PW6B95-D3(BJ)//ωB97X-D3(BJ) gives the gas-phase reaction BBr3 + CH3C(O)OH → BBr2OC(CH3)(O) + HBr (remark: the same calculation in ωB97M-V missed its lab check on activation energies) an enthalpic barrier at 298 K from infinitely separated reactants along the singlet reaction path of -22.3 kJ/mol.
r2SCAN+rVV10 on rescaled rev-vdW-DF2 geometries predicts that subsurface interstitial O under the Al/Ru-terminated RuAl(110) surface (the most weakly bound atom of an adsorbed layer of 10.5 O atoms/nm² (8 per cell), with the others left on the surface, most stable site up to 2.15 Å deep) (remark: the same calculation in rev-vdW-DF2 missed its lab check on pure metals; the slab may have a lower magnetic state) has an E_rel with respect to O_ads of 0.78 eV.
RPBE at r2SCAN's lattice predicts that C on O's site next to Ga on Zr's site in monoclinic ZrO2 (P21/c) (charge +3, at a 3-fold site of O, C1 symmetry, local vibrational mode: the 2nd highest of 3) (remark: its lab check passed, but had no case like this) has a harm. freq. of 1395 cm^-1.
HSE06 hybrid DFT gives near-interfacial indium vacancy in the Al2O3/In0.5Ga0.5As(110) system (2.6 Å into the In0.5Ga0.5As from interface 2, the lower (110) face of In0.5Ga0.5As against Al2O3, at a site bonded to 4 As, Fermi level at the VBM of In0.5Ga0.5As, against tetragonal In) (remark: one site in one model; includes a wider rearrangement of the stack; the carrier is trapped on other atoms nearby; the defect moves or rebonds away from this site; not converged with the cell's size; an unsure charge correction; a hybrid's energy for a metal is a doubtful reference; not checked against measurements) a formation energy (q = -2) of 2.20 eV.
HISS predicts that an O vacancy near the interface between amorphous Al2O3 and monolayer WSe2, Al2O3 on top (2.1 Å into the amorphous Al2O3 from interface 2, at a site bonded to 3 Al) (remark: one site in one model; not converged with the cell's size; a lower structure may be missing; the same calculation in HSE06 missed its lab check) has a spacing of the (q/q−1) and (q+1/q) charge transition levels, U_eff = ε(q/q−1) − ε(q+1/q), at q = +1 of -1.02 eV.
r2SCAN-D4/SMD//B3LYP-D4 gives NH2O⁻-mediated Ge–Si bond scission in the SiGe model cluster GeH(SiH3)2-SiH3 in water (3 further explicit waters, etchant at 1 mol/L, direct path with no adduct) (remark: this method missed its lab check; ωB97M-V's barriers for Ge and SiGe are far above those from measured etch rates) a Δ‡G at 25 °C (greatest increase from the reactants or any preceding local minimum) of 130.4 kJ/mol and a base-10 logarithm of the per-bond Eyring rate in s⁻¹ at 25 °C and an etchant concentration of 1 mol L⁻¹ of -10.0.
HSE06 on r2SCAN geometries gives an Ge atom inserted into amorphous ZrO2 (charge +1, Fermi level at mid-gap, mean over cells' lowest sites) (remark: not checked against measurements; a learned potential made the glass; charge or spin leaves the guest in some cells) an E_sol (ref. free Ge atom) of -2.42 eV.
r2SCAN on r2SCAN+rVV10 geometries gives an unsupported (111) thin film of fluorite-structured CeO2 (Fm-3m) with 5 cation layers (with 3 HF taken up on each face per 51 Å² cell) (remark: not checked against measurements; sensitive to the arrangement of H) an unsigned vacuum potential jump ΔV_vac between opposite faces of 0.00 eV.
binary-encounter-Bethe (BEB) theory on G0W0 levels//ωB97X-D3(BJ) gives gaseous RuO2F (name: fluorodioxoruthenium) (remark: not checked against measurements) a maximum of the total ionization cross section σ_ion(E) for electron collisions of 8.71 Å² and an electron kinetic energy at the ionisation cross-section peak (E_peak) of 100 eV.
BEEF-vdW on rev-vdW-DF2 geometries gives an ordered monolayer of the amine C18H39N (R-NH2 → RNH2*, R = octadecyl) on bare tetragonal SrTiO3(001), TiO2-ended (remark: not checked against measurements; a small difference, which magnifies errors) an incremental reaction energy per added molecule (3.30 → 4.95 nm⁻², negative if exothermic) of -1.3 eV.
ωB97M-V/SMD//B3LYP-D4 predicts that the second transition state in the aqueous cleavage of the Si-N bond of Si(OH)-NH at a corner of the cage Si4(NH)6, whose other corners bear H (a cluster model of silicon nitride) by H3PO4 (3 further explicit waters, etchant at 1 mol/L, associative path; at this point: H transfer) has a WBI(Si–N_leaving) of 0.77, a charge of the central Si in Knizia's intrinsic atomic orbital scheme of 1.76 e and a charge of the departing N atom in the intrinsic atomic orbital basis of -1.19 e.
r2SCAN meta-GGA gives an O atom (bonded to 1 In and 2 Ga; 3.71 Å from the defect) at interstitial H (charge +1; as a hydroxyl; nearest metals Ga at 2.4 Å, In at 2.6 Å, Ga at 2.7 Å, In at 2.7 Å and Ga at 2.8 Å) in a-InGaO (In:Ga = 2:1) (remark: such values missed their lab check; a learned potential made the glass) a nuclear quadrupole coupling constant C_Q of ¹⁷O of 5.50 MHz and an asymmetry η_Q of the quadrupole coupling tensor of 0.13.
HSE06 hybrid DFT gives a Ta atom occupying an Al lattice site (Ta_Al) in normal spinel Al2MgO4 a 0–0 transition energy for hole capture starting from charge state +1 of 4.12 eV, a reorganization energy for hole capture by the q = +1 defect of 1.26 eV, an average phonon energy ⟨ħω⟩ for hole trapping at a defect of charge +1 of 82 meV, a lower bound on the Huang–Rhys factor S for hole capture in charge state +1 of 15.3, a classical nonradiative hole-trapping barrier (defect charge +1 before capture) of 1.62 eV and a vertical emission energy for radiative hole capture by the +1 state of 2.86 eV.
G0W0@ωB97X-D3(BJ)//ωB97X-D3(BJ) predicts that gaseous ZrCpCl (name: chloro(cyclopentadienyl)zirconium) (remark: not checked against measurements) has a binding energy of occupied level 13, counted from the highest, with levels of like energy grouped of 27.3 eV, a binding energy of occupied level 14, counted from the highest, with levels of like energy grouped of 35.5 eV and a binding energy of occupied level 15, counted from the highest, with levels of like energy grouped of 36.7 eV.
PBE0-D3(BJ)//ωB97X-D3(BJ) gives the gas-phase dissociative electron attachment e⁻ + RuH(hfac)(CO)2 → RuH(CO)2⁻ + hfac (hfac: hexafluoroacetylacetonato) (remark: not checked against measurements) a thermochemical threshold at 0 K of 3.05 eV.
r2SCAN molecular dynamics predicts that one impact of a neutral 25 eV H atom on pristine MgO(100) (incident along the normal, aimed at a point 0.1 Å from the highest Mg atom, on a line that passes 0.10 Å from Mg at the top and 0.09 Å from O 2.1 Å below the top, slab at 0 K, depths below the host's highest atom, negative above it) (remark: the pseudopotentials make the closest collision's repulsion too high; one trajectory, not a mean) has a slab kinetic energy at 5.6 fs of 3.15 eV, a slab kinetic energy at 6.6 fs of 3.41 eV, a slab kinetic energy at 7.6 fs of 3.32 eV, a slab kinetic energy at 8.5 fs of 3.20 eV, a slab kinetic energy at 9.5 fs of 3.03 eV and a slab kinetic energy at 51 fs of 1.81 eV.
rev-vdW-DF2 predicts that the elementary step (CH3)2NNH2* → N(CH3)2* + NH2* on Ru(0001) at an F precoverage of 11.8 nm⁻² (1.02 nm² cell) (remark: this method missed its lab check on clean surfaces' barriers; the barrier may be too high, as the path starts above the reactants' lowest state; any barrier to entering the layer is left out) has an apparent activation energy relative to the gas-phase reactant of -0.51 eV.
DD-r2SCAN predicts that the H-Pt pair (H_i–Pt_Si) in Si (in its lowest form at each charge) has a lowest eigenvalue of the elastic dipole tensor in charge state +1, with the Fermi level at the VBM (positive for lattice expansion) of -3.9 eV, a middle eigenvalue of the elastic dipole tensor, charge state +1, E_F at the valence band maximum (positive for lattice expansion) of -3.7 eV and a largest principal value of the elastic dipole tensor in charge state +1 with the Fermi level at the VBM (positive for lattice expansion) of 9.7 eV.
optB88-vdW//rev-vdW-DF2 predicts that the SiH2Cl2* → SiH2Cl* + Cl* elementary reaction on Si-terminated CoSi2 ((111) facet) with 3.4 ethylcyclopentadienyl groups per nm² preadsorbed (1.49 nm² cell) (remark: the same calculation in rev-vdW-DF2 missed its lab check on clean surfaces' barriers; the layer has a lower arrangement that the search missed; the clean surface was searched harder than the layer; only an estimate, as no saddle converged; the clean surface's cell may differ in width) has an E_TS(covered) − E_TS(clean), both relative to the gas phase of 1.23 eV.
binary-encounter-Bethe (BEB) theory on G0W0 levels//ωB97X-D3(BJ) predicts that gaseous GeF (name: fluorogermylidyne radical) (remark: not checked against measurements) has a Maxwellian electron-impact ionization rate coefficient at T_e = 2 eV of 4.5e-16 m³/s, a Maxwellian electron-impact ionization rate coefficient at T_e = 3 eV of 2.3e-15 m³/s, a Maxwellian electron-impact ionization rate coefficient at T_e = 5 eV of 1e-14 m³/s and a Maxwellian electron-impact ionization rate coefficient at T_e = 10 eV of 4e-14 m³/s.
PBEsol on HSE06 geometries predicts that Si on Ga's site with added H (charge +2; 2.6 Å into the amorphous InGaZnO4 from the interface; nearest its centre are O at 0.9 Å, H at 1.3 Å and Si at 1.3 Å) in a stack of amorphous HfO2 on amorphous InGaZnO4 (remark: atoms' shifts narrowly missed their lab check; one small model of the interface; includes a wider rearrangement of the stack) has a defect-induced Zn 2p core-level binding-energy shift without final-state effects, for an individual atom 3.8 Å from the defect centre of -0.23 eV, a defect-induced O 1s core-level binding-energy shift without final-state effects, for an individual atom 3.9 Å from the defect centre of -0.02 eV, a defect-induced O 1s core-level binding-energy shift without final-state effects, for an individual atom 4.0 Å from the defect centre of 0.22 eV, a defect-induced Hf 4f core-level binding-energy shift without final-state effects, for an individual atom 4.1 Å from the defect centre of -0.15 eV and a defect-induced Ga 2p core-level binding-energy shift without final-state effects, for an individual atom 4.2 Å from the defect centre of 0.22 eV.
r2SCAN meta-GGA predicts that cleavage along a (111) plane decorated with H interstitials in C (Fd-3m, No. 227) (9.12 H per nm² or 1 per 2 primitive cells of the plane, neutral cell, cut between atomic planes 1.54 Å apart) (remark: the guests' form in the crystal is probably only metastable) has a rigid-body separation energy E_sep at a crack opening of 2.2 Å of 4.037 J m⁻² and an unrelaxed W_sep at large separation of 4.143 J m⁻².
r2SCAN + harmonic transition-state theory predicts that an O vacancy in the near-interface region of Al-doped HfO2/SiO2 on Si(001) (0.8 Å into the amorphous SiO2 from interface 2, the first interface of SiO2 with HfO2, total charge +1, reaction: among the atoms of Si-H-Si, a step that breaks Si-H, O-Si and Hf-O and forms Si-Si, O-Hf, O-Hf, O-H, O-Hf and O-Al) (remark: one path at one site in one model; a more direct path may be much lower; the start differs between HSE06 and r2SCAN; only H's modes are counted; no tunnelling; not checked against measurements) has a KIE (k_H/k_D) of the forward reaction at 125 °C of 2.0 and a KIE (k_H/k_D) of the forward reaction at 400 °C of 1.7.
PBEsol on r2SCAN geometries gives Rh in solid solution in NV2 (P-31m, No. 162) (rich limits set by the pure elements or spontaneous vacancies, ignoring other compounds) (remark: not checked against measurements) an activation energy for interstitial diffusion at equilibrium under V-rich conditions, referenced to the most stable site of 4.24 eV and an activation energy for interstitial diffusion at equilibrium under N-rich conditions, referenced to the most stable site of 5.92 eV.
r2SCAN-D4/SMD//B3LYP-D4 with no outer waters gives the aqueous conversion of [ReO3(C4H5O6)(H2O)] (distorted octahedral, singlet, ligand bound by 1 alcohol O and 1 carboxyl O, protonated at alcohol O and carboxyl O ×2) to [ReO2(C4H4O6)(OH)(H2O)] (octahedral, singlet, ligand bound by 1 alcohol O and 1 carboxyl O, protonated at alcohol O and carboxyl O) (balanced by liquid water; ligand, in any protonation state: L-tartrate) (remark: not checked against measurements) a standard Gibbs free energy change at 25 °C of 4.6 kJ/mol.
r2SCAN meta-GGA gives W in place of Al at the coincident-lattice interface between the Al-terminated (001) face of θ-CuAl2 and the Ta-terminated (0001) face of WC-type TaN (substituting on the most compressed Al site, one solute atom per 1.08 nm², matched at 3:15 surface cells, rotated by 15°, TaN strained by 0.1% and -3.7%) (remark: not checked against measurements; an idealized interface, with no sites tried inside the TaN) a solute binding energy relative to a substitutional site in bulk CuAl2, negative if bound of -0.54 eV.
LAK with a full core hole on r2SCAN geometries gives an O atom (neighbours In at 2.02 Å (which has 5 O), In at 2.06 Å (6 O), In at 2.12 Å (6 O)) in amorphous oxide with a metal composition of In:Ga:Zn = 2:1:1 (defect-free, quenched sample 6, 1 eV broadening, energy scale calibrated to ZnO's measured peak) (remark: such values missed their lab check; a learned potential made the glass) an O K-edge absorption onset at a cross section of 0.25 Mb of 531.06 eV, a spectral centroid E_c of the oxygen K-edge absorption in the range 528 to 548 eV of 538.66 eV, an oxygen K-edge absorption peak energy (1st of 3 peaks) of 532.3 eV, an O K-edge NEXAFS peak energy (2nd peak out of 3) of 540.0 eV and an oxygen K-edge NEXAFS peak position (3rd peak out of 3) of 544.5 eV.
r2SCAN+rVV10 + transition-state theory with a kT/h prefactor predicts that a N3≡Ga• dangling bond near the SiO2/Al0.25Ga0.75N polar-face interfaces (0.6 Å into the Al0.25Ga0.75N from interface 1, the metal face, (0001), of Al0.25Ga0.75N against SiO2, total charge 0, reaction: Ga• + H2O → Ga-OH + H) (remark: one path at one site in one model; the released atom ends up bonded, not free; more than one step, with one saddle converged; not checked against measurements) has a common logarithm of the forward rate coefficient in s⁻¹, with zero-point correction, at 125 °C of -5.1 and a common logarithm of the forward rate coefficient in s⁻¹, with zero-point correction, at 400 °C of 2.5.
r2SCAN+rVV10 predicts that the etch step (*Ge)GeH3 → *GeH + GeH2(g) (GeH2 leaving; once the site has reacted with 2 H2) on Ge(111), with one H on each top Ge atom (1.25 nm² cell) (remark: its k-points omit Γ, so the gap may be too wide) has a highest occupied orbital energy of the initial slab on the absolute vacuum scale of -4.74 eV and an E_LUMO (slab, before reaction, vs. vacuum) of -3.20 eV.
HSE06 on r2SCAN geometries predicts that a Zn atom (neighbours O at 2.01, 2.02 and 2.06 Å; H at 1.69 Å; nearest metal Zn at 2.88 Å; 1.69 Å from the defect) at an O vacancy holding one H (charge +1; as H on metal; the missing O was bonded to 1 Ga and 3 Zn; nearest metals Zn at 1.8 Å, Zn at 1.8 Å, Zn at 2.7 Å, Zn at 2.9 Å and Ga at 2.9 Å) in amorphous oxide with a metal composition of In:Ga:Zn = 1:3:6 (remark: such values missed their lab check; a learned potential made the glass; includes a lasting rearrangement of the glass) has a C_Q(⁶⁷Zn) of 23.5 MHz and an asymmetry η_Q of the quadrupole coupling tensor of 0.35.
r2SCAN+rVV10 predicts that initially bare anatase TiO2(001), after adsorbing 0.8 HCl per nm² (1.28 nm² cell) (remark: a rebuilt layer, which a real surface needn't reach; from a provisional projection; the starting surface has a lower form) has an average ICOHP of the Cl-Ti bonds for added Cl coordinated to 1 Ti of -4.03 eV and an average Cl–Ti ICOBI of added Cl atoms coordinated to 1 Ti of 0.78.
r2SCAN-D4//ωB97X-D3(BJ) gives the oxidative addition reaction IrCl(CO)2 + CH3CH2I → Ir(C2H5)ClI(CO)2 in the gas phase (remark: the same calculation in ωB97M-V missed its lab check on activation energies; backside and radical paths weren't searched) an enthalpic barrier at 298 K from infinitely separated reactants along the singlet reaction path of -3.4 kJ/mol.